Calculated properties

Within r2SCAN, trigonal Sc$_{2}$Pt$_{3}$Sn in P$\bar{3}$m1 is found to have an unscreened free-electron (Drude) plasma energy of 3.86 eV, a ħω of the lowest plasmon of 12.78 eV, a plasmonic quality factor −ε$_{1}$/ε$_{2}$ at 633 nm of 0.54, an α$_{s}$ (opaque sample) of 37 %, a luminous transmittance of a 10 nm thick film of 44 % and a width of the hyperbolic frequency range of 0.00 eV.

orthorhombic CaPtGe in Imm2 was studied in r2SCAN, where its unscreened free-electron (Drude) plasma energy equals 4.29 eV, its lowest principal unscreened plasma frequency equals 2.12 eV, its ħω of the lowest plasmon equals 12.95 eV, its plasmonic quality factor −ε$_{1}$/ε$_{2}$ at 633 nm equals 0.23, its α$_{s}$ (opaque sample) equals 43 % and its luminous transmittance of a 10 nm thick film equals 29 %.

Within r2SCAN, tetragonal HfZr$_{2}$Ge$_{2}$ in P4/mbm is found to have an unscreened free-electron (Drude) plasma energy of 3.24 eV, a lowest principal unscreened plasma frequency of 3.04 eV, a ħω of the lowest plasmon of 18.05 eV, an α$_{s}$ (opaque sample) of 49 %, a luminous transmittance of a 10 nm thick film of 26 % and a width of the hyperbolic frequency range of 0.00 eV.

orthorhombic NbRuAs in Pnma was studied in r2SCAN, where its unscreened free-electron (Drude) plasma energy equals 1.89 eV, its lowest principal unscreened plasma frequency equals 1.53 eV, its ħω of the lowest plasmon equals 22.51 eV, its α$_{s}$ (opaque sample) equals 42 %, its luminous transmittance of a 10 nm thick film equals 15 % and its width of the hyperbolic frequency range equals 0.00 eV.

orthorhombic La$_{2}$InSn$_{5}$ in Pbam was studied in r2SCAN, where its unscreened free-electron (Drude) plasma energy equals 5.17 eV, its ħω of the lowest plasmon equals 13.16 eV, its plasmonic quality factor −ε$_{1}$/ε$_{2}$ at 633 nm equals 0.78, its α$_{s}$ (opaque sample) equals 25 %, its luminous transmittance of a 10 nm thick film equals 20 % and its width of the hyperbolic frequency range equals 0.00 eV.

Within r2SCAN, monoclinic YPd$_{4}$Sn$_{3}$ in Pm is found to have an unscreened free-electron (Drude) plasma energy of 4.29 eV, a lowest principal unscreened plasma frequency of 3.67 eV, a ħω of the lowest plasmon of 12.76 eV, a plasmonic quality factor −ε$_{1}$/ε$_{2}$ at 633 nm of 0.49, an α$_{s}$ (opaque sample) of 36 % and a luminous transmittance of a 10 nm thick film of 31 %.

Within r2SCAN, hexagonal Sc$_{6}$PdSi$_{2}$ in P$\bar{6}$2m is found to have an unscreened free-electron (Drude) plasma energy of 2.05 eV, a lowest principal unscreened plasma frequency of 1.15 eV, a ħω of the lowest plasmon of 14.26 eV, an α$_{s}$ (opaque sample) of 49 %, a luminous transmittance of a 10 nm thick film of 32 % and a width of the hyperbolic frequency range of 0.00 eV.

orthorhombic Y$_{2}$Ag$_{5}$Zn$_{5}$ in Pmmm was studied in r2SCAN, where its unscreened free-electron (Drude) plasma energy equals 5.22 eV, its lowest principal unscreened plasma frequency equals 4.81 eV, its ħω of the lowest plasmon equals 9.52 eV, its plasmonic quality factor −ε$_{1}$/ε$_{2}$ at 633 nm equals 1.1, its α$_{s}$ (opaque sample) equals 30 % and its luminous transmittance of a 10 nm thick film equals 44 %.

orthorhombic MoPt$_{2}$Ge$_{2}$Si in Pmc2$_{1}$ was studied in r2SCAN, where its unscreened free-electron (Drude) plasma energy equals 3.43 eV, its lowest principal unscreened plasma frequency equals 2.49 eV, its ħω of the lowest plasmon equals 20.29 eV, its α$_{s}$ (opaque sample) equals 52 %, its luminous transmittance of a 10 nm thick film equals 25 % and its width of the hyperbolic frequency range equals 0.00 eV.

Within r2SCAN, orthorhombic Ag$_{5}$Ga$_{3}$ in Immm is found to have an unscreened free-electron (Drude) plasma energy of 6.69 eV, a lowest principal unscreened plasma frequency of 5.72 eV, a ħω of the lowest plasmon of 11.60 eV, a plasmonic quality factor −ε$_{1}$/ε$_{2}$ at 633 nm of 1.0, an α$_{s}$ (opaque sample) of 23 % and a luminous transmittance of a 10 nm thick film of 22 %.

trigonal BaLaNi$_{2}$Sb$_{2}$ in P$\bar{3}$m1 was studied in r²SCAN+rVV10, where its unscreened free-electron (Drude) plasma energy equals 2.93 eV, its lowest principal unscreened plasma frequency equals 0.53 eV, its ħω of the lowest plasmon equals 11.79 eV, its α$_{s}$ (opaque sample) equals 55 %, its luminous transmittance of a 10 nm thick film equals 52 % and its width of the hyperbolic frequency range equals 0.07 eV.

Within r2SCAN, rhombohedral strontium digermanide (SrGe$_{2}$) in R$\bar{3}$m is found to have an unscreened free-electron (Drude) plasma energy of 1.66 eV, a lowest principal unscreened plasma frequency of 1.40 eV, a ħω of the lowest plasmon of 0.56 eV, an interband absorption onset energy of 0.94 eV, an energy width of the transparent range above the plasmon of 0.38 eV and an α$_{s}$ (opaque sample) of 58 %.

Within r2SCAN, orthorhombic Y$_{6}$AgAu$_{5}$ in Cmmm is found to have an unscreened free-electron (Drude) plasma energy of 4.81 eV, a lowest principal unscreened plasma frequency of 4.73 eV, a ħω of the lowest plasmon of 11.94 eV, a plasmonic quality factor −ε$_{1}$/ε$_{2}$ at 633 nm of 0.67, an α$_{s}$ (opaque sample) of 38 % and a luminous transmittance of a 10 nm thick film of 55 %.

hexagonal La$_{3}$TiBi$_{5}$ in P6$_{3}$/mcm was studied in r²SCAN+rVV10, where its unscreened free-electron (Drude) plasma energy equals 3.08 eV, its lowest principal unscreened plasma frequency equals 1.95 eV, its α$_{s}$ (opaque sample) equals 48 %, its luminous transmittance of a 10 nm thick film equals 24 % and its average interband contribution to Im(ε) in the 800–2500 nm range equals 25.

ZrTi3Sb2P2 in P3m1 was studied in r2SCAN, where its unscreened free-electron (Drude) plasma energy equals 2.22 eV, its lowest principal unscreened plasma frequency equals 2.00 eV, its ħω of the lowest plasmon equals 18.47 eV, its α$_{s}$ (opaque sample) equals 48 %, its luminous transmittance of a 10 nm thick film equals 28 % and its width of the hyperbolic frequency range equals 0.00 eV.

Within r2SCAN, PdPtAuIn in Pmmm is found to have an unscreened free-electron (Drude) plasma energy of 3.85 eV, a lowest principal unscreened plasma frequency of 3.28 eV, a plasmonic quality factor −ε$_{1}$/ε$_{2}$ at 633 nm of 0.36, an α$_{s}$ (opaque sample) of 37 %, a luminous transmittance of a 10 nm thick film of 21 % and an average interband contribution to Im(ε) in the 800–2500 nm range of 44.

Within r2SCAN, orthorhombic La$_{3}$RhPd$_{2}$InSn$_{2}$ in Amm2 is found to have an unscreened free-electron (Drude) plasma energy of 2.89 eV, a lowest principal unscreened plasma frequency of 2.63 eV, a ħω of the lowest plasmon of 12.80 eV, an α$_{s}$ (opaque sample) of 48 %, a luminous transmittance of a 10 nm thick film of 27 % and a width of the hyperbolic frequency range of 0.00 eV.

Within r2SCAN, Sr2IrB10 in Pbam is found to have an unscreened free-electron (Drude) plasma energy of 2.73 eV, a lowest principal unscreened plasma frequency of 2.19 eV, a ħω of the lowest plasmon of 17.80 eV, an α$_{s}$ (opaque sample) of 64 %, a luminous transmittance of a 10 nm thick film of 40 % and a width of the hyperbolic frequency range of 0.00 eV.

cubic NiIr$_{2}$Se$_{4}$ in Fd$\bar{3}$m was studied in r2SCAN, where its unscreened free-electron (Drude) plasma energy equals 2.45 eV, its ħω of the lowest plasmon equals 21.44 eV, its α$_{s}$ (opaque sample) equals 54 %, its luminous transmittance of a 10 nm thick film equals 29 % and its average interband contribution to Im(ε) in the 800–2500 nm range equals 18.

Ti4CuC2 in Cmcm was studied in r2SCAN, where its unscreened free-electron (Drude) plasma energy equals 2.79 eV, its lowest principal unscreened plasma frequency equals 1.93 eV, its ħω of the lowest plasmon equals 16.40 eV, its α$_{s}$ (opaque sample) equals 48 %, its luminous transmittance of a 10 nm thick film equals 32 % and its width of the hyperbolic frequency range equals 0.00 eV.

rhombohedral RhIr$_{2}$Pt in R3m was studied in r2SCAN, where its unscreened free-electron (Drude) plasma energy equals 8.16 eV, its lowest principal unscreened plasma frequency equals 7.20 eV, its plasmonic quality factor −ε$_{1}$/ε$_{2}$ at 633 nm equals 0.90, its α$_{s}$ (opaque sample) equals 18 %, its luminous transmittance of a 10 nm thick film equals 10 % and its width of the hyperbolic frequency range equals 0.00 eV.

Within r2SCAN, rhombohedral Zr$_{2}$FeNi$_{3}$ in R$\bar{3}$m is found to have an unscreened free-electron (Drude) plasma energy of 3.27 eV, a lowest principal unscreened plasma frequency of 3.21 eV, a ħω of the lowest plasmon of 15.84 eV, a plasmonic quality factor −ε$_{1}$/ε$_{2}$ at 633 nm of 0.10, an α$_{s}$ (opaque sample) of 37 % and a luminous transmittance of a 10 nm thick film of 18 %.

cubic MnPtCuZn in F$\bar{4}$3m was studied in r2SCAN, where its unscreened free-electron (Drude) plasma energy equals 5.16 eV, its ħω of the lowest plasmon equals 13.68 eV, its plasmonic quality factor −ε$_{1}$/ε$_{2}$ at 633 nm equals 0.22, its α$_{s}$ (opaque sample) equals 35 %, its luminous transmittance of a 10 nm thick film equals 26 % and its average interband contribution to Im(ε) in the 800–2500 nm range equals 44.

tetragonal HfTaFe in I4mm was studied in r2SCAN, where its unscreened free-electron (Drude) plasma energy equals 4.77 eV, its lowest principal unscreened plasma frequency equals 4.32 eV, its ħω of the lowest plasmon equals 19.98 eV, its α$_{s}$ (opaque sample) equals 41 %, its luminous transmittance of a 10 nm thick film equals 18 % and its width of the hyperbolic frequency range equals 0.00 eV.

Within r2SCAN, Lu2Rh3Cd in P-3m1 is found to have an unscreened free-electron (Drude) plasma energy of 4.49 eV, a lowest principal unscreened plasma frequency of 4.24 eV, a ħω of the lowest plasmon of 12.83 eV, a plasmonic quality factor −ε$_{1}$/ε$_{2}$ at 633 nm of 0.29, an α$_{s}$ (opaque sample) of 42 % and a luminous transmittance of a 10 nm thick film of 32 %.

Within r²SCAN+rVV10, monoclinic Ag$_{2}$GeSbTe$_{4}$ in P2/m is found to have an unscreened free-electron (Drude) plasma energy of 4.36 eV, a lowest principal unscreened plasma frequency of 3.98 eV, a ħω of the lowest plasmon of 15.76 eV, an α$_{s}$ (opaque sample) of 41 %, a luminous transmittance of a 10 nm thick film of 8 % and a width of the hyperbolic frequency range of 0.00 eV.

tetragonal ScWRu$_{2}$ in P4/mmm was studied in r2SCAN, where its unscreened free-electron (Drude) plasma energy equals 4.17 eV, its lowest principal unscreened plasma frequency equals 2.75 eV, its ħω of the lowest plasmon equals 10.51 eV, its α$_{s}$ (opaque sample) equals 42 %, its luminous transmittance of a 10 nm thick film equals 13 % and its width of the hyperbolic frequency range equals 0.00 eV.

tetragonal Pd$_{2}$Zn$_{2}$In in P4/mbm was studied in r2SCAN, where its unscreened free-electron (Drude) plasma energy equals 6.15 eV, its lowest principal unscreened plasma frequency equals 5.46 eV, its ħω of the lowest plasmon equals 13.10 eV, its plasmonic quality factor −ε$_{1}$/ε$_{2}$ at 633 nm equals 0.74, its α$_{s}$ (opaque sample) equals 35 % and its luminous transmittance of a 10 nm thick film equals 32 %.

Within r2SCAN, orthorhombic ScAlB$_{4}$ in Pbam is found to have an unscreened free-electron (Drude) plasma energy of 4.09 eV, a lowest principal unscreened plasma frequency of 3.04 eV, a ħω of the lowest plasmon of 20.34 eV, an α$_{s}$ (opaque sample) of 46 %, a luminous transmittance of a 10 nm thick film of 38 % and a width of the hyperbolic frequency range of 0.00 eV.

cubic Ag$_{3}$BiO$_{4}$ in P$\bar{4}$3n was studied in r2SCAN, where its unscreened free-electron (Drude) plasma energy equals 2.07 eV, its ħω of the lowest plasmon equals 1.25 eV, its energy width of the transparent range above the plasmon equals 0.09 eV, its α$_{s}$ (opaque sample) equals 67 %, its luminous transmittance of a 10 nm thick film equals 60 % and its average interband contribution to Im(ε) in the 800–2500 nm range equals 7.8.

Within r2SCAN, cubic MoMnCo$_{4}$ in F$\bar{4}$3m is found to have an unscreened free-electron (Drude) plasma energy of 3.14 eV, a ħω of the lowest plasmon of 9.63 eV, an α$_{s}$ (opaque sample) of 37 %, a luminous transmittance of a 10 nm thick film of 15 % and an average interband contribution to Im(ε) in the 800–2500 nm range of 60.

rhombohedral MgAlC in R$\bar{3}$m was studied in r²SCAN+rVV10, where its unscreened free-electron (Drude) plasma energy equals 2.64 eV, its lowest principal unscreened plasma frequency equals 2.00 eV, its ħω of the lowest plasmon equals 17.39 eV, its interband absorption onset energy equals 0.39 eV, its α$_{s}$ (opaque sample) equals 57 % and its luminous transmittance of a 10 nm thick film equals 59 %.